Simulation summary

When an additional O atom in a-Ti35Al15N50 (in one cell, at the highest saddle of the easiest endless path, with nearby atoms Ti 1.80, Ti 1.94, N 2.41 Å away) is calculated with r2SCAN (remark: a learned potential made the glass; no mode is imaginary here, as the unstable one also moves the host), the vibrational frequency of O in the fixed host (lowest of three modes) is 156 cm⁻¹, the vibrational frequency of O in the fixed host (middle of three modes) is 500 cm⁻¹ and the vibrational frequency of O in the fixed host (highest of three modes) is 644 cm⁻¹.

When an O atom (bonded to 1 In, 1 Ga and 1 Zn; 3.46 Å from the defect) at interstitial H (charge +1; as a hydroxyl; nearest metals Ga at 2.4 Å, Ga at 2.5 Å, In at 2.5 Å, In at 2.6 Å and Zn at 3.3 Å) in amorphous InGaZnO4 is calculated with LAK on r2SCAN geometries (remark: such values missed their lab check; a learned potential made the glass), the quadrupole coupling C_Q of ¹⁷O is 5.56 MHz.

We ran a mean-field microkinetic model on rev-vdW-DF2 (worse than guessing on published processes) on ABC-type thermal Ir ALD on Ir(111) (A: Ir(acac)(CO)2, B: O3, C: H2) (doses: 10 Pa for 2 s then 100 Pa for 10 s then 100 Pa for 10 s, with 5 s purges, acac: acetylacetonate) (remark: this model missed its lab check; the model has no sink for the precursor's carbon, so any that stays limits growth; no sign that the precursor is stable; rests on which adsorbates are assumed to crowd each other; the precursor may go on decomposing, so the real window may end far lower; the film may be impure; near this end, the outcome rests on a by-product's vapour pressure, which is very unsure) and found that its highest temperature of the ALD window (scanned from 50 to 400 °C) is 300 °C.

When gaseous AlFI2 (10 Pa in a N2 background of 100 Pa) is calculated with unimolecular rate theory on PBE0-D3(BJ) (remark: the same calculation in ωB97M-V missed its lab check on main-group rates), the log10 of an upper bound on the total one-step unimolecular decomposition rate in s⁻¹ (100 °C) is -30.9, the log10 of an upper bound on the total one-step unimolecular decomposition rate in s⁻¹ (200 °C) is -21.8, the log10 of an upper bound on the total one-step unimolecular decomposition rate in s⁻¹ (300 °C) is -16.0 and the log10 of an upper bound on the total one-step unimolecular decomposition rate in s⁻¹ (400 °C) is -11.9.

When the removal of one surface atom as HfF4(g) on initially clean amorphous HfO2 after adsorption of 10.0 HF/nm² (surface area of 1.20 nm² per cell) is calculated with RPBE//r2SCAN+rVV10 (remark: not checked against measurements; a rebuilt layer, which a real surface needn't reach; an upper bound; one patch of a glass that a learned potential made), the removal energy (at the easiest site found, with any ligands taken from the surface) is 0.86 eV.

We ran ωB97M-V//ωB97X-D3(BJ) on the gas-phase dissociative electron attachment e⁻ + ScCl2(NEtMe) → ScCl2⁻ + NEtMe (remark: not checked against measurements) and found that its thermochemical threshold energy at 0 K is 2.21 eV.

We ran r2SCAN-D4/SMD//B3LYP-D4 on the oxidation of the germanium model compound Ge(GeH3)2F–GeH3 at its Ge–Ge bond with AcOOH in water (oxidation in a single elementary step, 1 molar etchant, 3 more waters included explicitly) (remark: this method missed its lab check; the change with temperature is unreliable; ωB97M-V's barriers for Ge and SiGe are far above those from measured etch rates) and found that its log10 of the Eyring rate per bond in s⁻¹ (80 °C, 1 mol/L of etchant) is -0.1.

When SiH4* dissociation to SiH3* + H* on Br/Mo(110) with 6.2 Br atoms/nm² (in-plane cell area 1.12 nm²) is calculated with optB88-vdW//rev-vdW-DF2 (remark: the same calculation in rev-vdW-DF2 missed its lab check on clean surfaces' barriers; the clean surface's value is doubtful), the energy of the transition state less that on the clean surface, both relative to the gas is 1.27 eV.

We ran one-shot HSE06 on r2SCAN+rVV10 orbitals and geometries on a free-standing (112) slab of tetragonal (P42/nmc) ZrO2 with 8 cation layers (indexed with a = 3.6 Å, b = 3.6 Å, c = 5.2 Å, coverage of 4 H2O per 37 Å² on each surface) (remark: not checked against measurements) and found that its energy of the crystal that it was cut from relative to the bulk monoclinic (P21/c) phase is 96.6 meV per cation.

When the reaction AlHF2* → AlHF* + F* on Al/Ir-terminated IrAl(110) is calculated with harmonic transition-state theory on rev-vdW-DF2 (remark: this method missed its lab check on barriers; a bond is so stretched that an adsorbate may be little more than its pieces; the saddle has no imaginary mode on a rigid slab), the log10 of the forward rate constant in s⁻¹ (200 °C) is 1.0, the log10 of the forward rate constant in s⁻¹ (300 °C) is 3.1, the log10 of the forward rate constant in s⁻¹ (400 °C) is 4.6 and the log10 of the backward rate constant in s⁻¹ (300 °C, per site at unit coverages) is 10.8.

We ran PBEsol ΔSCF on r2SCAN+rVV10 geometries on a surface Ta atom (bonded to 5 N, and to Si of the adsorbate; 0.6 Å below the adsorbate-free surface's top heavy atom) beside reacted SiH2I2 (split into H2ISi (on Ta) and I (on Ta)) on bare cubic TaN(100), distorted (coverage 0.65 per nm²) (remark: its lab check passed, but had no case like this; the thin slab distorts; the surface is metastable, as it has a lower form; the slab is probably too thin, so it may be 0.4 eV off; other products may be lower) and found that its core-level Ta 4f7/2 binding-energy shift (relative to the substrate's own line) is -0.33 eV.

When the dissociative attachment of a free electron to GeFBr3 (gas phase, products GeFBr2⁻ and Br) is calculated with r2SCAN-D4//ωB97X-D3(BJ) (remark: not checked against measurements), the thermochemical threshold energy at 0 K is -0.59 eV.

When adsorbed NHNH on β-phase Mo2N(001) with a mixed Mo–N termination is calculated with optB88-vdW//rev-vdW-DF2 (remark: the same calculation in rev-vdW-DF2 missed its lab check on binding energies), the harmonic free energy of adsorption at 10 Pa (200 °C) is -2.24 eV, the harmonic free energy of adsorption at 10 Pa (300 °C) is -1.97 eV and the harmonic free energy of adsorption at 10 Pa (400 °C) is -1.70 eV.

When YCu (space group Pm-3m) (r2SCAN structure) is calculated with PBEsol + Boltzmann transport with a constant relaxation time (remark: the same calculation in r2SCAN missed its lab check on Hall coefficients for a constant mean free path), the ordinary weak-field Hall coefficient at 295 K (negative if electron-like) is 1.35 ×10⁻¹⁰ m³/C.

We ran HSE06 on a Na-for-B substitution (Na_{B}) in cubic boron arsenide (remark: not converged with the cell's size) and found that its zero phonon line (hole capture at charge -1) is 1.04 eV, its relaxation energy (hole capture at charge -1) is 0.35 eV, its mean phonon energy (hole capture at charge -1) is 39 meV, its classical barrier to nonradiative capture (hole capture at charge -1) is 0.34 eV, its emission peak if radiative (hole capture at charge -1) is 0.69 eV and its emission width at 300 K (hole capture at charge -1) is 0.34 eV.

When the reaction CH2CHCCH2O* + O* → CHCHCCH2O* + OH* on Ru(10-15) is calculated with r2SCAN+rVV10//rev-vdW-DF2 (remark: the same calculation in rev-vdW-DF2 missed its lab check), the activation barrier from the separately adsorbed reactants is 1.50 eV.